DFT results

BEEF-vdW gives the La-Ru-Ir-Ag compound La₄RuIrAg₂ (Pm) a density of states within about 0.4 eV of the Fermi level of 0.711 states/eV per atom and an energy of mixing from La2IrAg and La2RuAg in the P21/m structure of -1.557 meV/atom.
LDA predicts that CsCl-type RuSi (Pm-3m) has a density of states within about 0.4 eV of the Fermi level of 0.147 states/eV per atom.
HSE12s gives La4Zn4Ge2InSn (Imm2) a density of states within about 0.4 eV of the Fermi level of 0.617 states/eV per atom.
r2SCAN gives HfNbWAl9 (Fmm2) a density of states within about 0.4 eV of the Fermi level of 0.191 states/eV per atom.
HSE06 predicts that FeRu2In (R-3m) has a density of states within about 0.4 eV of the Fermi level of 0.568 states/eV per atom and a largest spin moment on one atom of 3.625 μB.
r2SCAN predicts that Ti₄Ta₄SiGe₃ (Amm2) (-1.2% (100) biaxial strain) has a density of states within about 0.4 eV of the Fermi level of 0.556 states/eV per atom, an energy relative to the unstrained cell of 6.029 meV/atom and a mean in-plane stress, positive in tension of -4.863 GPa.
PBEsol predicts that scandium cobalt carbide (ScCoC₂) (Amm2) has a density of states within about 0.4 eV of the Fermi level of 0.432 states/eV per atom.
LDA+U gives Ba₂CuO₂Se (P4/mmm) (remark: doubtful) a density of states within about 0.4 eV of the Fermi level of 0.379 states/eV per atom.
r2SCAN gives silver tungsten molybdenum oxide (Ag₂W₃Mo₃O₁₆) (C2) a density of states within about 0.4 eV of the Fermi level of 0.176 states/eV per atom.
r2SCAN+SOC gives Sc3Hf2AlRh6 (Immm) a density of states within about 0.4 eV of the Fermi level of 0.552 states/eV per atom.
PBEsol predicts that yttrium scandium germanide (YSc₃Ge₄) (Cm) has a density of states within about 0.4 eV of the Fermi level of 0.520 states/eV per atom, a shear modulus (Hill average) of 60.99 GPa, a Young's modulus (Hill average) of 150.6 GPa, a highest zone-centre vibration of the computed cell of 256.8 cm⁻¹, an energy of mixing from ScGe and YGe in the Cmcm structure of 23.79 meV/atom and a Poisson's ratio (Hill average) of 0.234.
PBEsol gives the Ti-Ni-Al compound TiNi₂Al₃ (P4/mmm) a density of states within about 0.4 eV of the Fermi level of 0.569 states/eV per atom.
OFR2 gives Zr5TaC2N4 (P-6m2) a density of states within about 0.4 eV of the Fermi level of 0.251 states/eV per atom.
rSCAN predicts that the Pd-Cd compound PdCd₂ (I4/mcm) has a density of states within about 0.4 eV of the Fermi level of 0.297 states/eV per atom.
BLYP predicts that NiS (Fm-3m) has a density of states within about 0.4 eV of the Fermi level of 0.812 states/eV per atom and a highest zone-centre vibration of the computed cell of 258.3 cm⁻¹.
r2SCAN+SOC gives the Al-Cu compound AlCu (P2₁/m) a density of states within about 0.4 eV of the Fermi level of 0.251 states/eV per atom.
PBEsol gives aluminum rhodium silicide (AlRh₆Si₄) (P-6m2) a density of states within about 0.4 eV of the Fermi level of 0.392 states/eV per atom, a shear modulus (Hill average) of 75.31 GPa, a Young's modulus (Hill average) of 203.2 GPa, an elastic constant C11 of 325.2 GPa, an elastic constant C12 of 160.9 GPa and an elastic constant C13 of 194.8 GPa.
OFR2 predicts that the Ta-Ni-Pt compound Ta₆Ni₃Pt (Amm2) has a density of states within about 0.4 eV of the Fermi level of 0.795 states/eV per atom.
rev-vdW-DF2 predicts that Ga₂Al₅P₄Bi₃ (R3m) has a density of states within about 0.4 eV of the Fermi level of 0.127 states/eV per atom.
PBEsol gives NbAu5 (P2/m) a density of states within about 0.4 eV of the Fermi level of 0.781 states/eV per atom.
PBEsol predicts that Cu₂HgGeSe₃Te (Cm) has a density of states within about 0.4 eV of the Fermi level of 0.143 states/eV per atom and a highest zone-centre vibration of the computed cell of 250.9 cm⁻¹.
PBEsol predicts that the Co-Hf-Ga compound Co₄Hf₃Ga (Im-3m) has a density of states within about 0.4 eV of the Fermi level of 0.827 states/eV per atom, a spin polarisation near the Fermi level of 5.00 %, a shear modulus (Hill average) of 59.42 GPa, a Young's modulus (Hill average) of 159.9 GPa, a highest zone-centre vibration of the computed cell of 199.9 cm⁻¹ and a largest spin moment on one atom of 0.464 μB.
r2SCAN predicts that scandium indium aluminum antimonide (Sc₂InAl₃Sb₆) (Pm) has a density of states within about 0.4 eV of the Fermi level of 0.356 states/eV per atom.
PBEsol gives the Nb-Co-Rh compound Nb₂CoRh₅ (I4/mmm) a density of states within about 0.4 eV of the Fermi level of 0.715 states/eV per atom, a shear modulus (Hill average) of 162.4 GPa, a Young's modulus (Hill average) of 407.9 GPa, a highest zone-centre vibration of the computed cell of 267.2 cm⁻¹, an energy of mixing from NbRh3 and NbCo3 in the Pm-3m structure of 20.33 meV/atom and a Poisson's ratio (Hill average) of 0.256.
r2SCAN gives MgInZr8Cu2 (I4/mmm) a density of states within about 0.4 eV of the Fermi level of 0.789 states/eV per atom, a highest zone-centre vibration of the computed cell of 254.8 cm⁻¹ and an energy of mixing from MgZr4Cu and InZr4Cu in the P4/mmm structure of -18.80 meV/atom.
r2SCAN-L predicts that TiVSi₂C₄ (Pm) has a density of states within about 0.4 eV of the Fermi level of 0.439 states/eV per atom and an energy of mixing from TiSi3C4 and TiV3C4 in the Pmm2 structure of 80.93 meV/atom.
PBEsol predicts that hafnium tantalum oxide (HfTaO₄) (I4₁md) (constrained to the HfVO₄ lattice) has a density of states within about 0.4 eV of the Fermi level of 0.424 states/eV per atom.
WC predicts that In₅AlP₄Bi₂ (P3m1) has a density of states within about 0.4 eV of the Fermi level of 0.168 states/eV per atom.
LDA (VWN) predicts that the Fe-Ir compound FeIr₃ (P4/mmm) has a density of states within about 0.4 eV of the Fermi level of 1.125 states/eV per atom and a largest spin moment on one atom of 1.944 μB.
PBEsol+SOC predicts that the Nb-V-Au compound NbV₂Au₉ (P-3m1) (remark: doubtful) has a density of states within about 0.4 eV of the Fermi level of 1.206 states/eV per atom, a largest spin moment on one atom of 2.459 μB and a largest orbital moment on one atom, in size of 0.057 μB.
HSE06 predicts that the Nb-W compound NbW₃ (Pm-3n) has a density of states within about 0.4 eV of the Fermi level of 0.569 states/eV per atom, a highest zone-centre vibration of the computed cell of 259.1 cm⁻¹ and an energy of mixing from W and Nb in the Pm-3n structure of 75.52 meV/atom.
HSE06 gives Hg2OTe (Cm) a density of states within about 0.4 eV of the Fermi level of 0.070 states/eV per atom.